Relaxed structures from a DFT study of these cases:
- the reaction Sn(dmae)2* + F* + Hdmae(g) → Sn(dmae)3* + HF(g) (dmae = 2-dimethylaminoethoxide) at a top Sn atom (originally bonded to 5 O and 1 F) on fluorinated rutile SnO2(110), with 9.3 F per nm²
- the reaction Sn(dmae)3* + F* → Sn vacancy + SnF(dmae)3(g) (dmae = 2-dimethylaminoethoxide) at a top Sn atom (originally bonded to 5 O and 1 F) on fluorinated rutile SnO2(110), with 9.3 F per nm²
- the reaction Sn* + 4 F* → Sn vacancy + SnF4(g) at a top Sn atom (originally bonded to 5 O and 1 F) on fluorinated rutile SnO2(110), with 9.3 F per nm²
- the reaction Sn* + 4 F* + 3 Hdmae(g) → Sn vacancy + SnF(dmae)3(g) + 3 HF(g) (dmae = 2-dimethylaminoethoxide) at a top Sn atom (originally bonded to 5 O and 1 F) on fluorinated rutile SnO2(110), with 9.3 F per nm²
- a top Sn atom (originally bonded to 5 O and 1 F) carrying 2 dmae (the surface has 2 F fewer; dmae = 2-dimethylaminoethoxide) on fluorinated rutile SnO2(110), with 9.3 F per nm²
- a top Sn atom (originally bonded to 5 O and 1 F) carrying 3 dmae (the surface has 3 F fewer; dmae = 2-dimethylaminoethoxide) on fluorinated rutile SnO2(110), with 9.3 F per nm²

They can include metastable forms and reference structures, such as a clean host or a free molecule. Learned potentials proposed many of the starting structures, and made any amorphous part.

A slab (C12F21H30N3O87Sn48), relaxed in r2SCAN+rVV10 with the first 78 atoms held:
201
Lattice="11.7086 0 0 4.0184 10.9974 0 0 0 35" pbc="T T F"
F 2.622 1.834 6.001
F 5.241 3.667 6.001
F 7.865 5.499 6.001
F 10.487 7.33 6.001
F 13.108 9.16 6
F 4.019 10.996 6
F 7.162 0.92 6.77
F 9.783 2.751 6.77
F 12.404 4.586 6.769
F 3.317 6.419 6.77
F 5.939 8.251 6.77
F 8.559 10.085 6.769
Sn 11.705 0.003 7.896
Sn 2.618 1.837 7.897
Sn 5.239 3.67 7.898
Sn 7.86 5.502 7.898
Sn 10.481 7.336 7.897
Sn 13.102 9.168 7.897
O 9.626 0.187 8.003
O 4.697 1.655 8.011
O 12.247 2.02 8.004
O 7.318 3.487 8.01
O 3.159 3.853 8.006
O 9.939 5.321 8.011
O 5.781 5.686 8.006
O 12.56 7.154 8.012
O 8.402 7.519 8.005
O 3.473 8.987 8.01
O 11.023 9.352 8.005
O 6.094 10.82 8.011
Sn 5.851 0.004 8.1
Sn 8.472 1.837 8.101
Sn 11.093 3.67 8.098
Sn 13.714 5.503 8.1
Sn 4.627 7.336 8.1
Sn 7.248 9.169 8.099
O 7.161 0.921 9.353
O 9.782 2.755 9.352
O 12.402 4.587 9.352
O 3.316 6.42 9.352
O 5.937 8.254 9.352
O 8.558 10.087 9.352
O 11.704 0.006 9.982
O 2.617 1.838 9.983
O 5.239 3.671 9.983
O 7.86 5.503 9.983
O 10.481 7.336 9.983
O 13.102 9.17 9.983
Sn 1.308 0.92 11.277
Sn 3.929 2.753 11.277
Sn 6.55 4.586 11.278
Sn 9.171 6.419 11.278
Sn 11.792 8.252 11.277
Sn 14.413 10.085 11.277
O 9.217 0.772 11.363
Sn 7.162 0.921 11.416
O 5.106 1.071 11.364
O 11.839 2.604 11.364
Sn 9.783 2.753 11.415
O 7.727 2.903 11.363
O 2.751 4.437 11.364
Sn 12.404 4.586 11.414
O 10.348 4.736 11.364
O 5.373 6.27 11.362
Sn 3.317 6.42 11.415
O 12.969 6.569 11.362
O 7.994 8.103 11.363
Sn 5.938 8.252 11.415
O 3.882 8.402 11.363
O 10.614 9.936 11.362
Sn 8.559 10.085 11.415
O 6.503 10.235 11.362
O 11.706 0.004 12.594
O 2.618 1.837 12.595
O 5.239 3.671 12.595
O 7.86 5.504 12.595
O 10.482 7.336 12.595
O 13.102 9.169 12.594
O 7.162 0.9 13.411
O 9.769 2.727 13.467
O 12.403 4.568 13.458
O 3.328 6.408 13.454
O 5.962 8.248 13.46
O 8.594 10.089 13.468
Sn 2.613 1.844 14.625
Sn 5.256 3.653 14.642
Sn 7.859 5.498 14.632
Sn 10.489 7.322 14.626
Sn 13.104 9.169 14.635
Sn 4.028 10.986 14.627
O 9.679 0.139 14.708
O 4.654 1.698 14.693
O 12.258 1.98 14.706
O 7.298 3.539 14.667
O 3.195 3.828 14.724
O 9.909 5.341 14.674
O 5.805 5.653 14.731
O 12.548 7.172 14.682
O 8.429 7.473 14.73
O 3.462 9.005 14.672
O 11.053 9.288 14.715
O 6.082 10.855 14.678
Sn 5.892 0.027 14.828
Sn 8.432 1.796 14.785
Sn 11.068 3.652 14.765
Sn 13.714 5.495 14.763
Sn 4.639 7.339 14.761
Sn 7.282 9.186 14.765
O 7.151 0.964 16.035
O 9.711 2.785 16.088
O 12.386 4.571 16.064
O 3.324 6.421 16.061
O 5.961 8.27 16.07
O 8.557 10.107 16.091
O 2.584 1.855 16.689
O 5.304 3.641 16.743
O 7.876 5.451 16.739
O 10.512 7.227 16.687
O 13.154 9.116 16.694
O 4.088 10.941 16.697
Sn 1.33 0.899 17.936
Sn 3.922 2.732 17.94
Sn 11.8 8.233 17.91
Sn 14.407 10.106 17.94
O 2.784 4.407 18.047
Sn 6.538 4.615 17.99
Sn 9.187 6.411 17.954
O 11.841 2.548 18.084
Sn 9.755 2.657 18.131
Sn 12.392 4.56 18.129
O 10.3 4.701 18.132
O 5.395 6.267 18.092
Sn 3.305 6.44 18.121
O 12.945 6.572 18.057
O 8.046 8.109 18.145
Sn 5.962 8.294 18.128
O 3.875 8.444 18.061
O 9.372 0.735 18.229
O 10.619 9.724 18.179
Sn 8.702 10.152 18.17
O 6.56 10.279 18.205
O 4.901 1.116 18.342
O 7.818 3.277 18.828
F 2.443 1.954 19.325
F 5.178 3.751 19.339
F 10.538 7.168 19.319
F 13.155 9.096 19.298
F 4.136 10.94 19.328
H 6.844 0.736 19.358
F 7.799 5.769 19.362
F 3.277 6.415 20.048
F 12.437 4.561 20.057
F 5.813 8.266 20.068
O 9.836 2.681 20.242
H 8.151 0.281 20.429
C 7.086 0.539 20.401
H 11.747 1.984 20.545
H 10.895 9.436 20.647
N 8.935 10.131 20.557
H 4.393 1.158 20.734
H 5.036 5.469 20.765
H 9.137 8.041 20.786
H 3.035 0.013 20.877
C 10.361 10.335 20.947
Sn 7.994 3.247 20.958
H 7.476 8.658 20.962
C 4.077 0.202 21.133
C 10.918 2.378 21.126
H 6.561 6.28 21.146
O 6.816 1.692 21.212
C 8.524 8.849 21.175
C 5.752 5.683 21.548
H 10.058 0.484 21.569
H 4.546 3.333 21.64
H 11.252 3.304 21.591
O 8.978 4.75 21.82
H 10.37 10.384 22.046
C 10.434 1.352 22.116
N 6.261 4.426 22.143
H 4.192 0.2 22.224
H 5.231 6.259 22.321
H 8.677 8.92 22.26
C 5.115 3.584 22.53
H 8.133 6.475 22.543
H 8.222 0.14 22.812
H 11.261 1.015 22.759
N 9.336 1.908 22.931
C 8.358 5.45 22.86
H 5.468 2.668 22.998
H 4.474 4.146 23.219
C 7.078 4.761 23.319
H 10.424 3.613 23.512
C 8.582 0.83 23.568
H 9.042 5.516 23.717
H 7.313 3.825 23.835
C 9.902 2.776 23.968
H 6.509 5.403 24.002
H 7.722 1.241 24.099
H 9.211 0.279 24.283
H 10.602 2.21 24.6
H 9.108 3.162 24.606

A slab (C12F21H30N3O87Sn48), relaxed in r2SCAN+rVV10 with the first 78 atoms held:
201
Lattice="11.7086 0 0 4.0184 10.9974 0 0 0 35" pbc="T T F"
F 2.622 1.834 6.001
F 5.241 3.667 6.001
F 7.865 5.499 6.001
F 10.487 7.33 6.001
F 13.108 9.16 6
F 4.019 10.996 6
F 7.162 0.92 6.77
F 9.783 2.751 6.77
F 12.404 4.586 6.769
F 3.317 6.419 6.77
F 5.939 8.251 6.77
F 8.559 10.085 6.769
Sn 11.705 0.003 7.896
Sn 2.618 1.837 7.897
Sn 5.239 3.67 7.898
Sn 7.86 5.502 7.898
Sn 10.481 7.336 7.897
Sn 13.102 9.168 7.897
O 9.626 0.187 8.003
O 4.697 1.655 8.011
O 12.247 2.02 8.004
O 7.318 3.487 8.01
O 3.159 3.853 8.006
O 9.939 5.321 8.011
O 5.781 5.686 8.006
O 12.56 7.154 8.012
O 8.402 7.519 8.005
O 3.473 8.987 8.01
O 11.023 9.352 8.005
O 6.094 10.82 8.011
Sn 5.851 0.004 8.1
Sn 8.472 1.837 8.101
Sn 11.093 3.67 8.098
Sn 13.714 5.503 8.1
Sn 4.627 7.336 8.1
Sn 7.248 9.169 8.099
O 7.161 0.921 9.353
O 9.782 2.755 9.352
O 12.402 4.587 9.352
O 3.316 6.42 9.352
O 5.937 8.254 9.352
O 8.558 10.087 9.352
O 11.704 0.006 9.982
O 2.617 1.838 9.983
O 5.239 3.671 9.983
O 7.86 5.503 9.983
O 10.481 7.336 9.983
O 13.102 9.17 9.983
Sn 1.308 0.92 11.277
Sn 3.929 2.753 11.277
Sn 6.55 4.586 11.278
Sn 9.171 6.419 11.278
Sn 11.792 8.252 11.277
Sn 14.413 10.085 11.277
O 9.217 0.772 11.363
Sn 7.162 0.921 11.416
O 5.106 1.071 11.364
O 11.839 2.604 11.364
Sn 9.783 2.753 11.415
O 7.727 2.903 11.363
O 2.751 4.437 11.364
Sn 12.404 4.586 11.414
O 10.348 4.736 11.364
O 5.373 6.27 11.362
Sn 3.317 6.42 11.415
O 12.969 6.569 11.362
O 7.994 8.103 11.363
Sn 5.938 8.252 11.415
O 3.882 8.402 11.363
O 10.614 9.936 11.362
Sn 8.559 10.085 11.415
O 6.503 10.235 11.362
O 11.706 0.004 12.594
O 2.618 1.837 12.595
O 5.239 3.671 12.595
O 7.86 5.504 12.595
O 10.482 7.336 12.595
O 13.102 9.169 12.594
O 7.163 0.898 13.412
O 9.771 2.724 13.468
O 12.404 4.566 13.459
O 3.33 6.407 13.454
O 5.962 8.246 13.46
O 8.594 10.088 13.467
Sn 2.613 1.842 14.624
Sn 5.256 3.652 14.637
Sn 7.862 5.498 14.629
Sn 10.49 7.321 14.629
Sn 13.105 9.168 14.637
Sn 4.028 10.984 14.628
O 9.679 0.138 14.711
O 4.653 1.695 14.687
O 12.258 1.978 14.708
O 7.299 3.538 14.664
O 3.193 3.826 14.724
O 9.912 5.34 14.669
O 5.807 5.652 14.733
O 12.548 7.171 14.682
O 8.431 7.474 14.731
O 3.462 9.004 14.673
O 11.054 9.287 14.72
O 6.082 10.854 14.675
Sn 5.892 0.027 14.827
Sn 8.433 1.796 14.786
Sn 11.069 3.651 14.766
Sn 13.715 5.495 14.764
Sn 4.64 7.338 14.765
Sn 7.282 9.185 14.764
O 7.15 0.964 16.035
O 9.712 2.786 16.091
O 12.385 4.573 16.067
O 3.318 6.426 16.062
O 5.96 8.275 16.072
O 8.554 10.11 16.09
O 2.583 1.845 16.688
O 5.305 3.632 16.727
O 7.891 5.448 16.732
O 10.516 7.218 16.694
O 13.156 9.111 16.698
O 4.09 10.937 16.7
Sn 1.33 0.895 17.941
Sn 3.925 2.729 17.929
Sn 11.802 8.229 17.914
Sn 14.409 10.102 17.944
O 2.787 4.403 18.045
Sn 6.544 4.612 17.966
O 5.395 6.261 18.049
Sn 9.187 6.408 17.965
O 11.84 2.546 18.09
Sn 9.752 2.654 18.135
Sn 12.395 4.557 18.131
O 10.302 4.7 18.146
Sn 3.314 6.434 18.125
O 12.953 6.57 18.077
O 8.052 8.109 18.141
Sn 5.967 8.281 18.132
O 3.878 8.442 18.076
O 9.373 0.731 18.228
O 10.619 9.719 18.183
Sn 8.702 10.153 18.168
O 6.557 10.27 18.225
O 4.904 1.116 18.335
O 7.819 3.273 18.82
F 2.448 1.955 19.321
F 5.206 3.747 19.3
F 7.752 5.779 19.349
F 10.534 7.168 19.331
F 13.153 9.094 19.303
F 4.136 10.942 19.336
H 6.846 0.739 19.369
F 12.455 4.562 20.06
F 3.347 6.39 20.054
F 5.836 8.173 20.072
O 9.818 2.671 20.249
C 7.081 0.539 20.413
H 8.146 0.285 20.451
H 11.735 1.992 20.548
H 10.879 9.436 20.639
N 8.927 10.155 20.556
H 4.407 1.189 20.733
H 9.108 8.07 20.771
H 3.038 0.059 20.874
C 10.353 10.337 20.949
Sn 7.968 3.238 20.953
H 7.452 8.693 20.954
C 4.081 0.235 21.131
C 10.911 2.4 21.127
H 4.609 5.026 21.069
O 6.798 1.687 21.23
C 8.5 8.879 21.167
H 6.504 6.219 21.414
H 10.064 0.517 21.627
H 4.473 3.345 21.646
H 11.248 3.34 21.564
O 8.913 4.802 21.721
C 4.797 4.353 21.898
H 10.366 10.376 22.049
C 10.441 1.401 22.147
H 4.195 0.231 22.223
N 6.23 4.332 22.257
H 8.654 8.946 22.252
C 6.744 5.711 22.35
H 8.64 6.689 22.424
C 8.247 5.683 22.584
H 11.272 1.084 22.795
H 4.228 4.714 22.763
H 8.227 0.203 22.911
N 9.347 1.972 22.958
H 6.24 6.243 23.168
H 5.93 2.63 23.432
C 6.346 3.629 23.546
H 10.375 3.743 23.452
C 8.64 0.891 23.644
H 8.461 5.416 23.631
H 7.387 3.547 23.845
C 9.919 2.891 23.95
H 7.823 1.296 24.24
H 9.32 0.339 24.309
H 5.796 4.178 24.319
H 10.672 2.375 24.562
H 9.139 3.254 24.618

A slab (C12F21H30N3O87Sn48), relaxed in r2SCAN+rVV10 with the first 78 atoms held:
201
Lattice="11.7086 0 0 4.0184 10.9974 0 0 0 35" pbc="T T F"
F 2.622 1.834 6.001
F 5.241 3.667 6.001
F 7.865 5.499 6.001
F 10.487 7.33 6.001
F 13.108 9.16 6
F 4.019 10.996 6
F 7.162 0.92 6.77
F 9.783 2.751 6.77
F 12.404 4.586 6.769
F 3.317 6.419 6.77
F 5.939 8.251 6.77
F 8.559 10.085 6.769
Sn 11.705 0.003 7.896
Sn 2.618 1.837 7.897
Sn 5.239 3.67 7.898
Sn 7.86 5.502 7.898
Sn 10.481 7.336 7.897
Sn 13.102 9.168 7.897
O 9.626 0.187 8.003
O 4.697 1.655 8.011
O 12.247 2.02 8.004
O 7.318 3.487 8.01
O 3.159 3.853 8.006
O 9.939 5.321 8.011
O 5.781 5.686 8.006
O 12.56 7.154 8.012
O 8.402 7.519 8.005
O 3.473 8.987 8.01
O 11.023 9.352 8.005
O 6.094 10.82 8.011
Sn 5.851 0.004 8.1
Sn 8.472 1.837 8.101
Sn 11.093 3.67 8.098
Sn 13.714 5.503 8.1
Sn 4.627 7.336 8.1
Sn 7.248 9.169 8.099
O 7.161 0.921 9.353
O 9.782 2.755 9.352
O 12.402 4.587 9.352
O 3.316 6.42 9.352
O 5.937 8.254 9.352
O 8.558 10.087 9.352
O 11.704 0.006 9.982
O 2.617 1.838 9.983
O 5.239 3.671 9.983
O 7.86 5.503 9.983
O 10.481 7.336 9.983
O 13.102 9.17 9.983
Sn 1.308 0.92 11.277
Sn 3.929 2.753 11.277
Sn 6.55 4.586 11.278
Sn 9.171 6.419 11.278
Sn 11.792 8.252 11.277
Sn 14.413 10.085 11.277
O 9.217 0.772 11.363
Sn 7.162 0.921 11.416
O 5.106 1.071 11.364
O 11.839 2.604 11.364
Sn 9.783 2.753 11.415
O 7.727 2.903 11.363
O 2.751 4.437 11.364
Sn 12.404 4.586 11.414
O 10.348 4.736 11.364
O 5.373 6.27 11.362
Sn 3.317 6.42 11.415
O 12.969 6.569 11.362
O 7.994 8.103 11.363
Sn 5.938 8.252 11.415
O 3.882 8.402 11.363
O 10.614 9.936 11.362
Sn 8.559 10.085 11.415
O 6.503 10.235 11.362
O 11.706 0.004 12.594
O 2.618 1.837 12.595
O 5.239 3.671 12.595
O 7.86 5.504 12.595
O 10.482 7.336 12.595
O 13.102 9.169 12.594
O 7.135 0.922 13.412
O 12.412 4.583 13.448
O 3.325 6.418 13.445
O 9.767 2.726 13.457
O 5.942 8.275 13.454
O 8.572 10.112 13.478
Sn 2.618 1.843 14.626
Sn 5.256 3.661 14.645
Sn 10.487 7.331 14.625
Sn 15.709 10.995 14.625
O 9.654 0.142 14.679
O 4.657 1.698 14.698
O 12.264 1.981 14.7
O 7.308 3.55 14.698
Sn 11.081 3.661 14.727
O 3.194 3.826 14.701
O 9.918 5.342 14.66
Sn 7.869 5.515 14.652
O 5.815 5.658 14.719
O 12.559 7.185 14.701
Sn 4.634 7.34 14.743
O 8.422 7.491 14.699
O 3.435 9.013 14.731
Sn 13.078 9.18 14.651
O 11.038 9.305 14.663
O 6.05 10.857 14.727
Sn 5.881 0.028 14.844
Sn 8.417 1.803 14.765
Sn 2.016 5.501 14.761
Sn 7.274 9.197 14.769
O 7.179 0.931 16.039
O 9.773 2.731 16.046
O 12.411 4.544 16.04
O 3.354 6.396 16.041
O 5.947 8.266 16.04
O 8.523 10.134 16.127
O 10.495 7.311 16.649
O 11.604 0.061 16.72
O 2.611 1.839 16.698
O 5.309 3.615 16.729
O 7.946 5.494 16.768
O 12.997 9.235 16.767
Sn 1.278 0.938 17.902
F 10.486 9.768 17.927
Sn 3.964 2.708 17.966
Sn 9.801 2.82 18.049
O 2.823 4.372 18.03
Sn 6.615 4.551 17.969
O 5.436 6.223 18.015
Sn 9.236 6.502 18.046
O 13.037 6.55 17.964
Sn 11.789 8.142 18.001
O 3.828 8.438 17.986
Sn 14.349 10.108 17.984
O 11.845 2.588 18.134
Sn 12.454 4.589 18.097
O 10.38 4.771 18.058
Sn 3.37 6.389 18.109
O 7.974 8.159 18.149
Sn 5.903 8.251 18.075
O 6.423 10.275 18.104
Sn 8.498 10.179 18.232
O 7.777 2.945 18.43
O 4.916 1.08 18.465
O 9.418 0.844 18.576
F 2.429 1.945 19.294
F 5.24 3.737 19.291
F 7.839 5.599 19.347
O 10.53 7.361 19.3
F 13.173 9.042 19.318
F 4.124 10.897 19.306
F 12.557 4.65 20.026
F 3.36 6.377 20.032
F 5.674 8.163 19.998
Sn 8.082 1.586 20.134
O 11.309 10.796 20.132
O 9.579 3.026 20.191
H 6.142 10.073 20.552
N 8.27 9.993 20.651
H 7.471 8.042 20.788
H 9.246 8.109 20.78
H 2.946 0.635 20.882
H 11.386 1.199 20.942
H 5.147 0.851 21.121
H 11.343 3.638 21.053
C 8.339 8.587 21.136
H 14.484 10.165 21.065
C 6.957 10.563 21.065
H 5.164 4.77 21.227
C 10.451 3.075 21.319
H 2.96 4.347 21.335
H 10.781 9.267 21.339
C 10.686 10.359 21.315
O 6.838 2.374 21.441
C 9.255 10.803 21.418
H 7.478 4.367 21.511
C 10.82 1.676 21.74
N 9.606 0.864 21.982
C 6.842 3.651 22.045
C 13.991 10.432 21.994
H 9.922 3.615 22.111
C 5.43 4.243 22.141
H 13.106 9.812 22.111
H 6.847 10.387 22.141
H 8.33 8.608 22.232
H 11.185 10.74 22.209
C 3.08 3.837 22.291
H 2.323 3.05 22.36
N 4.403 3.246 22.389
H 8.946 10.733 22.47
H 11.445 1.695 22.643
H 14.683 10.233 22.821
H 5.458 5.008 22.947
H 7.253 3.553 23.062
H 2.884 4.574 23.093
C 9.056 1.225 23.303
H 8.791 2.277 23.328
H 8.162 0.645 23.515
H 5.548 2.059 23.673
C 4.588 2.58 23.658
H 3.797 1.84 23.802
H 9.806 1.022 24.078
H 4.557 3.281 24.516

A slab (C12F21H30N3O87Sn48), relaxed in r2SCAN+rVV10 with the first 78 atoms held:
201
Lattice="11.7086 0 0 4.0184 10.9974 0 0 0 35" pbc="T T F"
F 2.622 1.834 6.001
F 5.241 3.667 6.001
F 7.865 5.499 6.001
F 10.487 7.33 6.001
F 13.108 9.16 6
F 4.019 10.996 6
F 7.162 0.92 6.77
F 9.783 2.751 6.77
F 12.404 4.586 6.769
F 3.317 6.419 6.77
F 5.939 8.251 6.77
F 8.559 10.085 6.769
Sn 11.705 0.003 7.896
Sn 2.618 1.837 7.897
Sn 5.239 3.67 7.898
Sn 7.86 5.502 7.898
Sn 10.481 7.336 7.897
Sn 13.102 9.168 7.897
O 9.626 0.187 8.003
O 4.697 1.655 8.011
O 12.247 2.02 8.004
O 7.318 3.487 8.01
O 3.159 3.853 8.006
O 9.939 5.321 8.011
O 5.781 5.686 8.006
O 12.56 7.154 8.012
O 8.402 7.519 8.005
O 3.473 8.987 8.01
O 11.023 9.352 8.005
O 6.094 10.82 8.011
Sn 5.851 0.004 8.1
Sn 8.472 1.837 8.101
Sn 11.093 3.67 8.098
Sn 13.714 5.503 8.1
Sn 4.627 7.336 8.1
Sn 7.248 9.169 8.099
O 7.161 0.921 9.353
O 9.782 2.755 9.352
O 12.402 4.587 9.352
O 3.316 6.42 9.352
O 5.937 8.254 9.352
O 8.558 10.087 9.352
O 11.704 0.006 9.982
O 2.617 1.838 9.983
O 5.239 3.671 9.983
O 7.86 5.503 9.983
O 10.481 7.336 9.983
O 13.102 9.17 9.983
Sn 1.308 0.92 11.277
Sn 3.929 2.753 11.277
Sn 6.55 4.586 11.278
Sn 9.171 6.419 11.278
Sn 11.792 8.252 11.277
Sn 14.413 10.085 11.277
O 9.217 0.772 11.363
Sn 7.162 0.921 11.416
O 5.106 1.071 11.364
O 11.839 2.604 11.364
Sn 9.783 2.753 11.415
O 7.727 2.903 11.363
O 2.751 4.437 11.364
Sn 12.404 4.586 11.414
O 10.348 4.736 11.364
O 5.373 6.27 11.362
Sn 3.317 6.42 11.415
O 12.969 6.569 11.362
O 7.994 8.103 11.363
Sn 5.938 8.252 11.415
O 3.882 8.402 11.363
O 10.614 9.936 11.362
Sn 8.559 10.085 11.415
O 6.503 10.235 11.362
O 11.706 0.004 12.594
O 2.618 1.837 12.595
O 5.239 3.671 12.595
O 7.86 5.504 12.595
O 10.482 7.336 12.595
O 13.102 9.169 12.594
O 7.151 0.908 13.411
O 9.764 2.736 13.465
O 12.4 4.575 13.457
O 3.325 6.412 13.453
O 5.96 8.257 13.46
O 8.588 10.096 13.473
Sn 2.611 1.846 14.625
Sn 5.251 3.657 14.637
Sn 7.858 5.501 14.627
Sn 10.49 7.33 14.629
Sn 13.099 9.174 14.645
Sn 4.023 10.988 14.629
O 9.674 0.141 14.694
O 4.651 1.699 14.699
O 12.256 1.981 14.701
O 7.296 3.539 14.677
O 3.19 3.83 14.717
O 9.911 5.346 14.693
O 5.803 5.655 14.721
O 12.549 7.179 14.691
O 8.43 7.476 14.729
O 3.455 9.007 14.694
O 11.051 9.296 14.707
O 6.078 10.856 14.698
Sn 5.888 0.032 14.832
Sn 8.427 1.795 14.773
Sn 11.07 3.655 14.759
Sn 13.713 5.499 14.761
Sn 4.638 7.341 14.754
Sn 7.285 9.19 14.772
O 7.167 0.946 16.039
O 9.725 2.756 16.078
O 12.39 4.571 16.061
O 3.322 6.425 16.059
O 5.958 8.266 16.063
O 8.576 10.096 16.107
O 2.575 1.862 16.689
O 5.285 3.652 16.732
O 7.871 5.46 16.728
O 10.512 7.282 16.696
O 13.112 9.16 16.725
O 4.045 10.971 16.707
Sn 1.321 0.905 17.934
Sn 3.918 2.74 17.937
Sn 9.187 6.422 17.934
Sn 6.534 4.616 17.968
Sn 11.782 8.257 17.966
Sn 14.402 10.106 17.975
O 11.851 2.561 18.115
Sn 9.767 2.651 18.106
O 2.771 4.411 18.061
Sn 12.382 4.581 18.123
O 10.295 4.7 18.074
O 5.392 6.256 18.059
Sn 3.306 6.439 18.115
O 12.946 6.59 18.055
O 8.047 8.109 18.136
Sn 5.971 8.273 18.112
O 3.882 8.445 18.086
Sn 8.666 10.174 18.198
O 6.534 10.269 18.164
O 4.913 1.132 18.316
O 9.4 0.742 18.37
O 10.563 9.686 18.413
O 7.788 3.211 18.746
F 2.455 1.96 19.321
F 5.205 3.735 19.334
F 10.551 7.081 19.326
F 13.172 9.075 19.331
F 4.179 10.909 19.338
F 7.848 5.712 19.359
H 6.995 0.634 19.623
F 3.32 6.391 20.046
F 12.394 4.65 20.066
F 5.945 8.098 20.051
O 9.864 2.884 20.21
N 8.575 10.264 20.59
C 6.873 0.43 20.687
H 2.863 0.508 20.793
H 4.941 1.307 20.798
H 11.08 1.325 20.816
Sn 7.934 3.224 20.839
H 8.342 8.189 20.833
H 10.028 8.746 20.782
H 6.533 9.757 20.846
H 11.429 10.503 20.91
H 5.681 6.022 20.962
C 5.414 0.371 21.098
C 10.827 2.34 21.12
H 11.712 2.973 21.07
C 9.032 8.973 21.145
C 7.224 10.538 21.143
O 7.435 1.461 21.51
H 4.901 4.524 21.501
H 4.081 7.841 21.57
H 10.559 4.836 21.705
C 5.688 5.244 21.727
O 6.965 4.619 21.815
H 2.778 5.581 22.044
H 5.386 0.314 22.196
H 9.039 9.035 22.24
H 7.301 10.562 22.237
C 10.219 2.313 22.519
C 10.003 4.743 22.639
H 9.634 1.405 22.671
N 9.289 3.447 22.686
H 9.267 5.542 22.709
C 4.155 7.882 22.663
H 5.054 8.443 22.928
H 3.283 8.419 23.048
C 3.004 5.789 23.099
C 5.448 5.853 23.12
H 11.013 2.361 23.273
H 6.276 6.531 23.348
N 4.208 6.574 23.287
H 10.704 4.807 23.478
H 13.865 6.338 23.518
H 3.104 4.843 23.638
H 7.968 2.389 23.925
H 5.474 5.035 23.851
C 8.547 3.31 23.951
H 7.874 4.156 24.055
H 9.25 3.282 24.791
